DFT results

Compound, Case, Theory, Remark, ν̃_harm [cm^-1], Harmonic frequency of the deuterated isotopologue (D replacing H) [cm^-1]
α-cristobalite SiO2(101) with 4.9 single silanols per nm², "band of the symmetric B-Cl stretch of Cl bonded to B (mixed with the skeletal bend at B bonded to two Cl and O; motion of the slab's own bonds; one mode per cell) at the reacting site after the step O-H* + BCl3 → O-BCl2* + HCl, 1.6 nm² cell", r2SCAN+rVV10, "such values missed their lab check in r2SCAN+rVV10; the product may have lower forms; less sure, as it couples to atoms that were held", 528, 528